With DD-PBE0 on HSE06 geometries, we obtain for vanadium substituting for Si adjacent to an interstitial H atom in 4H-silicon carbide (4H polytype, charge +1, spin 1/2, on the quasi-cubic site of Si, about C1 symmetry, nucleus: Si with 4 C at 1.85 to 1.95 Å and 1 V at 2.62 Å, 2.62 Å from the atom with the most spin) a spin-up minus spin-down electron count in the atom's Voronoi cell of 0.018 electrons. Calculations on Ta substituting for Hf adjacent to Zr substituting for Hf in m-hafnium oxide (charge 0, spin 1/2, about C1 symmetry, nucleus: Hf with 7 O at 2.05 to 2.25 Å, 4.04 Å from the atom with the most spin) with PBEsol on HSE06 geometries yield a spin-up minus spin-down electron count in the atom's Voronoi cell of 0.011 electrons.